{"formula": "CsAsOF4", "sg": "P2_1/c", "xc": "r2SCAN+rVV10", "mass density [g cm⁻³]": 4.42, "decomposition energy ΔEd (compound minus competing phases) [meV atom⁻¹]": -19, "cohesive energy Ec [eV per atom]": 3.96}
{"formula": "NaBi2InO6", "sg": "P3", "case": "temperature: 300", "xc": "DFT (r2SCAN)", "lattice thermal conductivity along the most conductive direction at 300 K (BTE, r2SCAN) [W/(m K)]": 2.20, "Tr(κL)/3 of the isotopically pure material at 300 K (BTE, r2SCAN functional) [W/(m K)]": 2.08, "proportion of heat-carrying phonon scattering due to four-phonon interactions in an r2SCAN BTE calculation at 300 K [%]": 8, "r2SCAN BTE mean free path Λ50 at 50% thermal conductivity accumulation at 300 K [nm]": 41.5}
{"formula": "PbPdLi2", "sg": "F-43m", "xc": "DFT (r2SCAN)", "magnetic moment per atom [Bohr magnetons per atom]": 0.0}
{"formula": "InMg2Li2", "sg": "R3m", "xc": "DFT (r2SCAN)", "formation energy per atom [eV per atom]": -0.2}
{"formula": "WPO4N", "sg": "Cc", "xc": "TASK", "excess of the minimum direct energy gap over Eg (DFT, TASK functional) [eV]": 0.08}
{"formula": "Mg2Th", "sg": "P6_3/mmc", "xc": "PBEsol with the coupling to phonons", "electronic specific heat coefficient γ [mJ/(mol K²)]": 12.59}
{"formula": "ScNiSn", "sg": "F-43m", "xc": "DFT (r2SCAN)", "magnetic moment per atom [Bohr magnetons per atom]": 0.0}
{"formula": "BaMgC2O6", "sg": "R-3", "xc": "DFT (r2SCAN)", "maximum zone-center phonon frequency without the nonanalytic correction [cm⁻¹]": 1456, "Raman shift of the strongest line from 120 to 400 cm⁻¹ [cm⁻¹]": 271, "Raman scattering efficiency of the strongest peak in the 120–400 cm⁻¹ range [10⁻⁹ per cm and steradian]": 15.3, "total Raman efficiency S_tot in the 120–400 cm⁻¹ window without LO lines [10⁻⁹ per cm and steradian]": 18.2, "area of the most intense Raman band in the 120–400 cm⁻¹ range as a percentage of the full-spectrum area [%]": 9}
{"formula": "BeSrF4", "sg": "Pna2_1", "xc": "DD-r2SCANH with spin-orbit coupling", "computed band gap [eV]": 13.7}
{"formula": "Ga4Mg3S9", "sg": "P-3m1", "xc": "r2SCAN+rVV10, averaged at 300 K", "mean hole effective mass mh* [m0]": 2.34}
{"formula": "LuLi3F6", "sg": "R3", "case": "gap: HSE06, wavelength: 589, thickness: 500", "xc": "r2SCAN+rVV10 with independent particles and HSE06's gap, at 589 nm", "refractive index n at 589 nm (below the direct band gap)": 1.46, "refractive-index anisotropy Δn at 589 nm (when below the direct energy gap)": 0.010}
{"formula": "LiScF4", "sg": "I4/mcm", "xc": "DFT (r2SCAN)", "magnetic moment per atom [Bohr magnetons per atom]": 0.0}
{"formula": "IrSbTe", "sg": "P2_13", "xc": "r2SCAN with spin-orbit coupling", "single-axis share of the spin texture at the conduction band minimum in r²SCAN [%]": 33, "r2SCAN spin splitting at the conduction band minimum [meV]": 0.000, "valence-band-edge spin splitting calculated with r²SCAN [meV]": 49, "CBM Rashba splitting parameter calculated with r²SCAN [eV Å]": 0.06, "valley splitting at the valence band maximum (r2SCAN) [meV]": 49}
{"formula": "TaLa2ON3", "sg": "I4mm", "xc": "DFT (PBEsol)", "formation energy per atom [eV per atom]": -2.0}
{"formula": "Rb2Mg2Cr3O12", "sg": "P213", "xc": "hybrid DFT (HSE06)", "computed band gap [eV]": 4.2}
{"formula": "NaHF2", "sg": "Pnnm", "xc": "DFT (r2SCAN)", "formation energy per atom [eV per atom]": -2.4, "observed": "NaHF2 (R-3m): formation enthalpy = -2.35 eV/atom (298 K)"}
{"formula": "Cd3SCl4", "sg": "R3m", "case": "start: r²SCAN", "xc": "GW (G0W0 from r2SCAN)", "computed band gap [eV]": 3.4}
{"formula": "ZnLi2Si", "sg": "P6_3/mmc", "xc": "DFT (r2SCAN)", "mass density [g cm⁻³]": 2.85, "decomposition energy ΔEd (compound minus competing phases) [meV atom⁻¹]": -46, "cohesive energy Ec [eV per atom]": 2.64, "DOS at EF [per eV per atom]": 0.09}
{"formula": "Cs2HfTe3", "sg": "Cmcm", "xc": "r2SCAN+rVV10", "mass density [g cm⁻³]": 4.47, "cohesive energy Ec [eV per atom]": 3.72}
{"formula": "InMgDy", "sg": "P-62m", "xc": "DFT (r2SCAN)", "remark": "4f moments left out", "magnetic moment per atom [Bohr magnetons per atom]": 0.0}
{"formula": "ReRhAs2Te2", "sg": "Pc", "xc": "r2SCAN+rVV10", "total (electronic + ionic) dielectric constant": 32}
{"formula": "InLi4NaO4", "sg": "C2/m", "xc": "hybrid DFT (HSE06)", "computed minimum direct band gap [eV]": 4.79}
{"formula": "NaCa4B3O9", "sg": "Ama2", "xc": "DFT (r2SCAN)", "ε∞": 2.96, "lowest optical phonon frequency [cm⁻¹]": 47, "highest zone-centre phonon wavenumber with the longitudinal-optical (LO) correction [cm⁻¹]": 1378, "polar coupling factor 1/ε(∞) − 1/ε(0)": 0.271}
{"formula": "Y3Te4", "sg": "Pm-3m", "xc": "isotropic Eliashberg theory in PBEsol", "superconducting Tc within the isotropic approximation to Eliashberg theory [K]": 0.0}
{"formula": "Zn4Ag2PdYb2", "sg": "P1", "xc": "DFT (r2SCAN)", "formation energy per atom [eV per atom]": -0.4}
{"formula": "BaAg2Sb2", "sg": "P4/nmm", "xc": "DFT (r2SCAN)", "formation energy per atom [eV per atom]": -0.6}
{"formula": "V2O5", "sg": "C2/m", "xc": "r2SCAN+rVV10", "magnetic moment per atom [Bohr magnetons per atom]": 0.0}
{"formula": "Cu7Sb", "sg": "I4/mmm", "xc": "DFT (r2SCAN)", "magnetic moment per atom [Bohr magnetons per atom]": 0.0}
{"formula": "TlAuBa2", "sg": "Fm-3m", "xc": "anisotropic Eliashberg theory in PBEsol", "superconducting critical temperature Tc (anisotropic Migdal–Eliashberg) [K]": 0.9}
{"formula": "NaSnSbTe3", "sg": "P3m1", "xc": "r2SCAN+rVV10", "remark": "without LO-TO splitting", "highest optical phonon frequency at Γ [cm⁻¹]": 165}
{"formula": "Cs3TaO8", "sg": "I-42m", "xc": "r2SCAN, of the electrons alone, at long wavelengths", "refractive index (RI)": 1.660, "linear birefringence": 0.014}
{"formula": "LiAlF4", "sg": "I-4", "xc": "r2SCAN+rVV10", "remark": "without LO-TO splitting", "highest optical phonon frequency at Γ [cm⁻¹]": 793}